Calculations on Cr on Si's site in alpha-quartz SiO2 (P3221) (charge 0, spin 1, about C2 symmetry, nucleus: Si with 4 O at 1.61 to 1.62 Å, 3.13 Å from the atom with the most spin, mean of 2 alike, the higher in isotropic coupling's size of 2 such) with PBEsol on HSE06 geometries yield an atomic spin population (Voronoi partitioning) of 0.007 electrons.

Calculations on an In atom (bonded to 6 O at 2.13 to 2.60 Å) in amorphous In-Ga mixed oxide with a molar In-to-Ga ratio of 3:1 (pristine structure from quench run 2) with r2SCAN meta-GGA (remark: such values missed their lab check, which had only other elements; a learned potential made the glass) yield a ¹¹⁵In NMR quadrupolar coupling parameter C_Q of 263 MHz and an EFG tensor asymmetry of 0.28.

Calculations on an In atom (bonded to 5 O; 3.96 Å from the defect) at an O vacancy holding one H (charge -1; as H on metal; the missing O was bonded to 2 In, 1 Ga and 1 Zn; nearest metals Ga at 2.1 Å, In at 2.1 Å, Zn at 2.4 Å, In at 2.5 Å and In at 3.6 Å) in amorphous indium gallium zinc oxide with an atomic ratio of In:Ga:Zn = 3:2:1 with r2SCAN meta-GGA (remark: such values missed their lab check, which had only other elements; a learned potential made the glass; metals trap two of the electrons, and in HSE06 such forms are almost never as stable as charge +1; includes a lasting rearrangement of the glass) yield a ¹¹⁵In NMR quadrupolar coupling parameter C_Q of 240 MHz and an EFG tensor asymmetry of 0.86.

With PBE0-D3(BJ)/SMD//B3LYP-D4, we obtain for the aqueous oxidation of the Si-H bond of Si(GeH3)2(OH)-H (a cluster model of SiGe) by peracetic acid (3 further explicit waters, etchant at 1 mol/L, multistep oxidation) (remark: this method missed its lab check; the change with temperature is unreliable) a base-10 logarithm of the per-bond Eyring rate in s⁻¹ at 80 °C and an etchant concentration of 1 mol L⁻¹ of -1.1.

With PBE0-D3(BJ)//ωB97X-D3(BJ), we obtain for gaseous MoOCl⁻ (triplet, anion of: chlorooxomolybdenum) (remark: the singlet is spin-contaminated, so the true gap is probably about twice this; a ground state's spin is unsure) an Eel(S = 0) − Eel(S = 1) of 0.29 eV.

With ωB97M-V without VV10//ωB97X-D3(BJ), we obtain for gaseous SeCl(NCO) (name: chloro(isocyanato)selenium) (remark: not checked against measurements) a static isotropic electronic polarizability α_iso of 9.31 Å^3.

With r2SCAN+rVV10, we obtain for a free-standing (011) slab of polar orthorhombic (Pca21) ZrO2 with 8 cation layers (1×2 slab, polar c axis, OH⁻ and H⁺ adsorbed on the positive and negative faces respectively, 3 of each per 76 Å² cell) (remark: not checked against measurements; it may have no barrier to the lower form; sensitive to the arrangement of H; only metastable) a vacuum level difference between the polar faces (positive minus negative) of -0.03 eV.

With r2SCAN-D4//PBE0-D3(BJ), we obtain for the gas-phase reaction VMeCl3 → VCl3 + Me a ΔH_diss(298 K) of the bond of 187.4 kJ mol⁻¹.